Simulation summary

With LDA + Landauer transport, we obtain for Ru at the fcc Cu Σ13(320)[001] STGB (substituting for Cu, 4.34 solute atoms per nm²) (remark: the same calculation in r2SCAN missed its lab check on pure metals' clean boundaries; what a magnetic solute adds depends strongly on the functional; the functionals differ on the solute's moment; may not be converged; its magnetic state is unsure) a RA_↑ of 1.17 fΩ m² and a spin-down specific resistance of 1.17 fΩ m².
Calculations on manganese at the Σ11 [1-10](332) symmetrical tilt grain boundary in body-centered cubic molybdenum (substituting for Mo, 4.3 solute atoms per nm²) with LDA + Landauer transport (remark: the same calculation in r2SCAN missed its lab check on pure metals' clean boundaries; what a magnetic solute adds depends strongly on the functional; the functionals differ on the solute's moment; may not be converged; its magnetic state is unsure) yield a RA_↑ of 1.57 fΩ m² and a spin-down specific resistance of 1.57 fΩ m².
Calculations on Ni at the Σ3(112)[1-10] symmetric tilt GB in fcc Rh (substituting for Rh, 5.65 solute atoms per nm²) with r2SCAN + Landauer transport (remark: this method missed its lab check on pure metals' clean boundaries; the functionals differ widely on the added resistance; what a magnetic solute adds depends strongly on the functional; the functionals differ on the solute's moment; may not be converged) yield a RA_↑ of 0.830 fΩ m² and a spin-down specific resistance of 0.798 fΩ m².